We ran harmonic transition-state theory on optB88-vdW//rev-vdW-DF2 on the reaction MoHCp(CO)3* → MoCp(CO)3* + H* on Mo(110) precovered with 9.1 NH per nm² (in-plane cell area 1.75 nm²) (remark: the same calculation in rev-vdW-DF2 missed its lab check on clean surfaces' barriers; an adsorbed state may be short-lived; it may split as it lands; the layer has a lower arrangement that the search missed; no saddle was found on the path; may be too fast, as any rise to the separated fragments isn't counted) and found that its log₁₀ of the forward rate constant k_f (s⁻¹) at 200 °C is 10.5, its log₁₀ of the forward rate constant k_f (s⁻¹) at 300 °C is 11.1 and its log₁₀ of the forward rate constant k_f (s⁻¹) at 400 °C is 11.5.
We ran harmonic transition-state theory on RPBE//rev-vdW-DF2 on the reaction Rh(EtCp)(chd)* → Rh(chd)* + (EtCp)* on Rh(111) precovered with 7.6 O per nm² (1.57 nm² cell, chd: 1,3-cyclohexadiene) (remark: the layer rearranges into a lower form than its reference; includes a transfer of charge that depends on the cell, and is probably overstated; the layer has a lower arrangement that the search missed; counts from the reactant's rearranged layer; the top may be too high, as its layer is in a higher form than the reactant's; the search may have missed a lower arrangement of the layer; DFT didn't follow the whole path; may be too fast, as any rise to the separated fragments isn't counted) and found that its log₁₀ of the forward rate constant k_f (s⁻¹) at 200 °C is -11.9, its log₁₀ of the forward rate constant k_f (s⁻¹) at 300 °C is -7.8 and its log₁₀ of the forward rate constant k_f (s⁻¹) at 400 °C is -5.0.
When the reaction RuO4* → RuO3* + O* on Al/Ru-terminated RuAl(110) is calculated with harmonic transition-state theory on rev-vdW-DF2 (remark: this method missed its lab check on barriers; it probably has a faster way to split; further bonds break past the saddle), the log₁₀ of the forward rate constant k_f (s⁻¹) at 200 °C is 10.1, the log₁₀ of the forward rate constant k_f (s⁻¹) at 300 °C is 10.7, the log₁₀ of the forward rate constant k_f (s⁻¹) at 400 °C is 11.2, the log10 of the reverse rate coefficient in s⁻¹ per surface site at 300 °C, for unit coverages of the reacting species is 9.1 and the log10 γ at 300 °C, γ = reaction probability per gas-surface collision is 0.0.
When the dissociation of adsorbed SiH(CH3)3 into adsorbed Si(CH3)3 and H on Ni(111) is calculated with harmonic transition-state theory on optB88-vdW//rev-vdW-DF2 (remark: the same calculation in rev-vdW-DF2 missed its lab check on barriers; the path may rise further; it probably has a faster way to split; only an estimate, as no saddle converged), the log₁₀ of the forward rate constant k_f (s⁻¹) at 200 °C is 8.6, the log₁₀ of the forward rate constant k_f (s⁻¹) at 300 °C is 9.2, the log₁₀ of the forward rate constant k_f (s⁻¹) at 400 °C is 9.5, the log10 of the reverse rate coefficient in s⁻¹ per surface site at 300 °C, for unit coverages of the reacting species is 2.0 and the log10 γ at 300 °C, γ = reaction probability per gas-surface collision is -1.5.
When SiICH3* → SiCH3* + I* on Si-terminated HfSi(210) (b < c < a) is calculated with harmonic transition-state theory on rev-vdW-DF2 (remark: this method missed its lab check on barriers), the log₁₀ of the forward rate constant k_f (s⁻¹) at 200 °C is 10.7, the log₁₀ of the forward rate constant k_f (s⁻¹) at 300 °C is 11.0, the log₁₀ of the forward rate constant k_f (s⁻¹) at 400 °C is 11.3 and the log10 of the reverse rate coefficient in s⁻¹ per surface site at 300 °C, for unit coverages of the reacting species is 11.7.
When the reaction cyclo[CH2CH2CH2CHCH2CH2CHCH]* → cod* + H* on Al/Cu-terminated η2-CuAl(001) (axes b < c < a) (cod: 1,5-cyclooctadiene) is calculated with harmonic transition-state theory on RPBE//rev-vdW-DF2, the log₁₀ of the forward rate constant k_f (s⁻¹) at 200 °C is -1.1, the log₁₀ of the forward rate constant k_f (s⁻¹) at 300 °C is 1.6, the log₁₀ of the forward rate constant k_f (s⁻¹) at 400 °C is 3.5 and the log10 of the reverse rate coefficient in s⁻¹ per surface site at 300 °C, for unit coverages of the reacting species is 0.6.
When the CH3NC(CH3)(O)NCH2* fragmentation step giving CH3NC(CH3)O* + CH2N* on an Co(0001) slab is calculated with harmonic transition-state theory on rev-vdW-DF2 (remark: this method missed its lab check on barriers), the log₁₀ of the forward rate constant k_f (s⁻¹) at 200 °C is 11.3, the log₁₀ of the forward rate constant k_f (s⁻¹) at 300 °C is 11.7, the log₁₀ of the forward rate constant k_f (s⁻¹) at 400 °C is 12.0 and the log10 of the reverse rate coefficient in s⁻¹ per surface site at 300 °C, for unit coverages of the reacting species is -1.5.
We ran harmonic transition-state theory on rev-vdW-DF2 on Hf(NH)F3(ads) → Hf(NH)F2(ads) + F(ads) on HfN(100) with mixed Hf/N termination (remark: this method missed its lab check on barriers) and found that its log₁₀ of the forward rate constant k_f (s⁻¹) at 200 °C is -0.9, its log₁₀ of the forward rate constant k_f (s⁻¹) at 300 °C is 1.6, its log₁₀ of the forward rate constant k_f (s⁻¹) at 400 °C is 3.4 and its log10 of the reverse rate coefficient in s⁻¹ per surface site at 300 °C, for unit coverages of the reacting species is 6.5.
When the surface reaction SiH2Cl2* → SiH2Cl* + Cl* on CoSi (100), Co/Si-terminated, carrying 1.9 EtCp per nm² beforehand (in-plane cell area 1.56 nm²) is calculated with harmonic transition-state theory on rev-vdW-DF2 (remark: this method missed its lab check on clean surfaces' barriers; it may split as it lands; the barrier may be too high, as the path starts above the reactants' lowest state), the log₁₀ of the forward rate constant k_f (s⁻¹) at 200 °C is 5.5, the log₁₀ of the forward rate constant k_f (s⁻¹) at 300 °C is 6.8 and the log₁₀ of the forward rate constant k_f (s⁻¹) at 400 °C is 7.7.
When the splitting of surface-bound SiI3CH2CHCH2 into surface-bound SiI2CH2CHCH2 and one iodine adatom on the nickel/silicon-terminated (010) face of NiSi (b the shortest axis, c the longest) is calculated with harmonic transition-state theory on r2SCAN+rVV10//rev-vdW-DF2 (remark: the same calculation in rev-vdW-DF2 missed its lab check on barriers), the log₁₀ of the forward rate constant k_f (s⁻¹) at 200 °C is 10.5, the log₁₀ of the forward rate constant k_f (s⁻¹) at 300 °C is 10.9, the log₁₀ of the forward rate constant k_f (s⁻¹) at 400 °C is 11.2, the log10 of the reverse rate coefficient in s⁻¹ per surface site at 300 °C, for unit coverages of the reacting species is -5.5 and the log10 γ at 300 °C, γ = reaction probability per gas-surface collision is 0.0.
When the reaction TiBr2* → TiBr* + Br* on Si/Ti-terminated C54-TiSi2(131) (axes a < b < c) is calculated with harmonic transition-state theory on r2SCAN+rVV10//rev-vdW-DF2 (remark: the same calculation in rev-vdW-DF2 missed its lab check on barriers; the saddle has no imaginary mode on a rigid slab), the log₁₀ of the forward rate constant k_f (s⁻¹) at 200 °C is 1.6, the log₁₀ of the forward rate constant k_f (s⁻¹) at 300 °C is 3.5, the log₁₀ of the forward rate constant k_f (s⁻¹) at 400 °C is 4.9 and the log10 of the reverse rate coefficient in s⁻¹ per surface site at 300 °C, for unit coverages of the reacting species is 10.4.
When the reaction ZrBr* → Zr* + Br* on Al-terminated D023-ZrAl3(110) is calculated with harmonic transition-state theory on optB88-vdW//rev-vdW-DF2 (remark: the same calculation in rev-vdW-DF2 missed its lab check on barriers), the log₁₀ of the forward rate constant k_f (s⁻¹) at 200 °C is 0.4, the log₁₀ of the forward rate constant k_f (s⁻¹) at 300 °C is 2.5, the log₁₀ of the forward rate constant k_f (s⁻¹) at 400 °C is 4.0 and the log10 of the reverse rate coefficient in s⁻¹ per surface site at 300 °C, for unit coverages of the reacting species is 9.2.